Calculated properties

| Formula | Space group | System | Functional | Remark | Result |
|---|---|---|---|---|---|
| Pd<sub>8</sub>Cd<sub>7</sub>AuBi<sub>2</sub> | C2 | - | HSE06 | - | density of states within about 0.4 eV of the Fermi level 0.297 states/eV per atom |
| Sc2HfIr9 | P4/mmm | neutral Ir-on-Sc antisite, 24-atom cell | GAM | - | density of states within about 0.4 eV of the Fermi level 0.812 states/eV per atom |
| MoCuAl2 | P4/mmm | In substituting for Al, 6.25% In | PBEsol | - | density of states within about 0.4 eV of the Fermi level 0.566 states/eV per atom; largest spin moment on one atom 0.000 μB |
| TaWSSe<sub>3</sub> | Cm | vanadium atom occupying a Ta lattice site (next to 1 S and 5 Se), 1 of 4 replaced | HSE06+D3(BJ) | - | density of states within about 0.4 eV of the Fermi level 0.103 states/eV per atom; spin polarisation near the Fermi level -1.93 %; net spin moment of the cell 1.976 μB; largest spin moment on one atom 1.787 μB |
| Nb<sub>6</sub>IrNi | Pm-3 | - | r²SCAN | - | density of states within about 0.4 eV of the Fermi level 0.818 states/eV per atom |
| Ta<sub>2</sub>W<sub>3</sub> | Fmmm | - | mBEEF | - | density of states within about 0.4 eV of the Fermi level 0.553 states/eV per atom |
| MnCo3Ni4Al8 | I4/mmm | - | rVV10 | - | density of states within about 0.4 eV of the Fermi level 0.523 states/eV per atom; spin polarisation near the Fermi level 6.44 %; shear modulus (Hill average) 91.67 GPa; Young's modulus (Hill average) 232.3 GPa; highest zone-centre vibration of the computed cell 393.9 cm⁻¹; largest spin moment on one atom 0.400 μB |
| Ti<sub>2</sub>V<sub>3</sub>C<sub>4</sub> | C2/m | W atom occupying a vanadium lattice site (5-fold site), 1 of 9 replaced | HISS | - | density of states within about 0.4 eV of the Fermi level 0.281 states/eV per atom |
| S8 Ta2 V1 W1 | Pmm2 | - | HSE06+D3(BJ) | - | density of states within about 0.4 eV of the Fermi level 0.140 states/eV per atom; largest spin moment on one atom 1.484 μB |
| Sc<sub>2</sub>Pt<sub>3</sub>CuSi<sub>4</sub> | P-4m2 | neutral Pt-on-Sc antisite, 40-atom host supercell | r²SCAN+D3(BJ) | - | density of states within about 0.4 eV of the Fermi level 0.373 states/eV per atom |
| ZnCr2Te4 | Fd-3m | neutral Te vacancy, 28-atom cell | PBEsol | - | density of states within about 0.4 eV of the Fermi level 0.296 states/eV per atom; spin polarisation near the Fermi level 56.05 %; net spin moment of the cell 25.41 μB; largest spin moment on one atom 3.313 μB |
| SrZnSn<sub>2</sub> | P2<sub>1</sub>/m | - | vdW-DF2 | - | density of states within about 0.4 eV of the Fermi level 0.260 states/eV per atom |
| Y<sub>10</sub>Ga<sub>3</sub>Bi<sub>3</sub> | P-62m | - | HISS | - | density of states within about 0.4 eV of the Fermi level 0.447 states/eV per atom |
| Mo<sub>2</sub>Zn<sub>9</sub>Al<sub>3</sub> | P-3m1 | - | SOGGA | - | density of states within about 0.4 eV of the Fermi level 0.274 states/eV per atom |
| Sc3Rh2In4 | P-6 | - | HSE06 | - | density of states within about 0.4 eV of the Fermi level 0.417 states/eV per atom |
| ZrZnGa<sub>2</sub> | P4/mmm | - | HSE06 | - | density of states within about 0.4 eV of the Fermi level 0.224 states/eV per atom |
| TaPt<sub>2</sub>SSe<sub>5</sub> | P3m1 | - | sX-LDA | - | density of states within about 0.4 eV of the Fermi level 0.227 states/eV per atom |
| SrPt3Si2 | P6/mmm | Sb substituting for Si, 8.33% Sb | HSE06 | - | density of states within about 0.4 eV of the Fermi level 0.397 states/eV per atom |
| Ba<sub>3</sub>Nb<sub>4</sub>O<sub>12</sub> | Im-3m | neutral Ba vacancy, 38-atom host supercell | PBEsol | doubtful: the k-mesh, or the interpolation on it, may be too coarse | density of states within about 0.4 eV of the Fermi level 0.149 states/eV per atom |
| Y4CuIn | P21/m | - | mBEEF | - | density of states within about 0.4 eV of the Fermi level 0.913 states/eV per atom |
| MoPt<sub>2</sub>Cu | Cmmm | - | optPBE-vdW | - | density of states within about 0.4 eV of the Fermi level 0.629 states/eV per atom |
| La5Ag2Sn | I4/mcm | neutral La vacancy (14-fold site), 32-atom cell | PBEsol | - | density of states within about 0.4 eV of the Fermi level 1.311 states/eV per atom |
| VMo | Pm-3m | - | MS2 | - | density of states within about 0.4 eV of the Fermi level 0.869 states/eV per atom |
| Au3F8 | P21/c | - | HISS | - | density of states within about 0.4 eV of the Fermi level 0.255 states/eV per atom |